## La5YAs6 in C2/m
PET-OMAD-S (machine-learned potential) results
remark: without LO-TO splitting
highest Γ-point phonon frequency: 160 1/cm

## hexagonal FeCoPt in P-6m2
SevenNet-l3i5 (machine-learned potential) results
remark: without LO-TO splitting
highest Γ-point phonon frequency: 223 1/cm

## tetragonal Ag₂Cu₃ in P4/mmm
PET-OMAD-S (machine-learned potential) results
remark: without LO-TO splitting
highest Γ-point phonon frequency: 240 1/cm

## tetragonal CrPt₅ in P4/mmm
PET-OMat-S (machine-learned potential) results
remark: without LO-TO splitting
highest Γ-point phonon frequency: 259 1/cm

## monoclinic CaLa₂HfO₆ in P2₁/c
DFT (PBEsol) results
remark: without LO-TO splitting
highest Γ-point phonon frequency: 662 1/cm

## tetragonal Zn₂SiO₄ (zinc silicate) in I-42m
DFT (PBEsol) results
remark: without LO-TO splitting
highest Γ-point phonon frequency: 892 1/cm

## tetragonal Pd₄AuCu in P4/mmm
DFT (PBEsol) results
remark: without LO-TO splitting
highest Γ-point phonon frequency: 237 1/cm

## tetragonal NiAu₂Zn in P4mm
DFT (PBEsol) results
remark: without LO-TO splitting
highest Γ-point phonon frequency: 226 1/cm

## triclinic V₂Ti₂O₇ in P-1
MACE-MPA-0 (machine-learned potential) results
remark: without LO-TO splitting
highest Γ-point phonon frequency: 781 1/cm

## tetragonal Hf₅Ru₄Co in P4/mmm
PET-OMat-S (machine-learned potential) results
remark: without LO-TO splitting
highest Γ-point phonon frequency: 208 1/cm

## hexagonal Zr₄GeC₂S in P-6m2
DFT (PBEsol) results
remark: without LO-TO splitting
highest Γ-point phonon frequency: 575 1/cm

## tetragonal Y₄Ga₂O in I4/mmm
DFT (PBEsol) results
remark: without LO-TO splitting
highest Γ-point phonon frequency: 483 1/cm

## tetragonal SnGe₄C in I-4m2
PET-OMAD-S (machine-learned potential) results
remark: without LO-TO splitting
highest Γ-point phonon frequency: 489 1/cm

## tetragonal HfNiGe₂ in P4/nmm
DFT (r2SCAN) results
remark: without LO-TO splitting
highest Γ-point phonon frequency: 266 1/cm

## hexagonal HfPdNiAl in P-6m2
DFT (PBEsol) results
remark: without LO-TO splitting
highest Γ-point phonon frequency: 344 1/cm

## rhombohedral CsInBr₃ in R-3
DFT (PBEsol) results
remark: without LO-TO splitting
highest Γ-point phonon frequency: 156 1/cm

## LaCuGa in P-62m
PET-OMAD-S (machine-learned potential) results
remark: without LO-TO splitting
highest Γ-point phonon frequency: 226 1/cm

## Ni2Ag2In5Bi in P3m1
DFT (PBEsol) results
remark: without LO-TO splitting
highest Γ-point phonon frequency: 178 1/cm

## hexagonal NaBeP in P-6m2
DFT (PBEsol) results
remark: without LO-TO splitting
highest Γ-point phonon frequency: 662 1/cm

## Cs2KCrBr6 in Fm-3m
DFT (PBEsol) results
remark: without LO-TO splitting
highest Γ-point phonon frequency: 263 1/cm

## Sc4CoNi3 in P4/mmm
DFT (PBEsol) results
remark: without LO-TO splitting
highest Γ-point phonon frequency: 305 1/cm

## SrCuBi in R3m
DFT (PBEsol) results
remark: without LO-TO splitting
highest Γ-point phonon frequency: 169 1/cm

## hexagonal Ti₄InGeN₂ in P-6m2
DFT (PBEsol) results
remark: without LO-TO splitting
highest Γ-point phonon frequency: 600 1/cm

## Fr2BiF6 in P-3m1
PET-MAD-S 1.6 (machine-learned potential) results
remark: without LO-TO splitting
highest Γ-point phonon frequency: 432 1/cm